HSE06 on r2SCAN geometries gives an H atom (neighbours In at 1.83 Å (which has 5 O), In at 1.97 Å (4 O); nearest O at 2.79 and 2.79 Å) at an O vacancy holding one H (charge 0; as H on metal; the missing O was bonded to 3 In; nearest metals In at 2.0 Å, In at 2.1 Å, In at 2.1 Å, Ga at 3.5 Å and In at 3.8 Å) in amorphous InGaZnO_x (In/Ga/Zn molar ratio 3/1/1) (remark: not checked against measurements; a learned potential made the glass; it may ionize in a larger cell; this form is never the stable one in HSE06) a ¹H isotropic hyperfine coupling constant of 89 MHz, a principal ¹H hyperfine coupling constant of least magnitude of 85.0 MHz, a ¹H hyperfine coupling tensor principal component (intermediate in magnitude) of 87.0 MHz and a ¹H A-tensor principal value (largest by absolute value) of 94.0 MHz.
LAK on r2SCAN geometries predicts that an H atom (neighbours Ga at 1.54 Å (which has 3 O), Ga at 1.94 Å (5 O); nearest O at 2.34 and 2.57 Å) at an O vacancy holding one H (charge 0; as H on metal; the missing O was bonded to 1 In and 2 Ga; nearest metals Ga at 1.7 Å, Ga at 1.9 Å, Ga at 3.0 Å, Ga at 3.2 Å and In at 3.3 Å) in amorphous oxide of In and Ga in the atomic ratio 1:2 (remark: not checked against measurements; a learned potential made the glass; it may ionize in a larger cell; this form is never the stable one in HSE06) has a ¹H isotropic hyperfine coupling constant of 3.1 MHz, a principal ¹H hyperfine coupling constant of least magnitude of 1.9 MHz, a ¹H hyperfine coupling tensor principal component (intermediate in magnitude) of 2.5 MHz and a ¹H A-tensor principal value (largest by absolute value) of 4.9 MHz.